Calculated properties

Task: estimate the scalar-relativistic r2SCAN result for an isolated Rb⁰–In⁰ atom pair (lowest electronic state found).
Answer: HOMO energy at 0.3 Å -4.31 eV, HOMO energy at 0.35 Å -3.38 eV, HOMO energy at 0.4 Å -2.72 eV, HOMO energy at 0.45 Å -3.83 eV, HOMO energy at 0.5 Å -2.80 eV and HOMO energy at 0.6 Å -3.41 eV

Task: estimate the transition-state theory on r2SCAN+rVV10 result for the reaction NH2* + HCOOH → O2CH* + NH3 on amorphous Si3N4 with 4.3 NH2 and 4.3 NH per nm² (1.16 nm² cell, gas at 10 Pa) (remark: not checked against measurements; its edge-sharing tetrahedra may be unusually reactive; one patch of a glass that a learned potential made; the slab has a lower form).
Answer: Arrhenius activation energy of the gaseous product's desorption step, 250 °C 0.19 eV, log10 of the pre-exponential factor for product desorption in s⁻¹ at 250 °C 14.8 and log10 k_des (k_des in s⁻¹) for the gaseous product at 250 °C 12.9

Task: estimate the PBEsol on HSE06 geometries result for a C-on-Al substitution (C_Al) in aluminium nitride (charge -2, spin 1/2, about Cs symmetry, nucleus: C with 2 N at 1.53 Å and 2 Al at 2.13 Å, part of the defect and with the most spin) (remark: this charge is never the stable one).
Answer: isotropic ¹³C hyperfine coupling constant 208 MHz, ¹³C anisotropic hyperfine parameter b (A∥ = a + 2b) 65.2 MHz and Voronoi atomic spin population ρ 0.636 electrons

Q: What does rev-vdW-DF2 give for dissociation of adsorbed H₂ into 2 adsorbed H atoms on Ru(0001) at an I precoverage of 5.9 nm⁻² (1.02 nm² cell) (remark: not checked against measurements)?
A: The reaction energy with each species adsorbed separately is -0.23 eV.